transition-state theory on ωB97M-V//r2SCAN+rVV10 gives the reaction SiMe2(nOct)(NMe2) → SiMe2(nOct)* + NMe2* (SiMe2(nOct)(NMe2) = (dimethylamino)dimethyl(octyl)silane) on amorphous HfO2 surface with an OH density of 6.7 nm⁻² (cell footprint 2.39 nm², gas pressure set to 10 Pa) (remark: r2SCAN+rVV10 missed its lab check on sticking probabilities; includes a rearrangement of the surface; one patch of a glass that a learned potential made; other bonds change too; the product can fall back, so it assumes a further step that takes 1 s; with estimated vibrations) a log10 of the net turnover frequency in s⁻¹ at 150 °C, neglecting competing reactions of -11.6, a log10 of the net turnover frequency in s⁻¹ at 250 °C, neglecting competing reactions of -9.9, a log10 of the net turnover frequency in s⁻¹ at 350 °C, neglecting competing reactions of -10.3 and a log10 of the net turnover frequency in s⁻¹ at 450 °C, neglecting competing reactions of -11.5.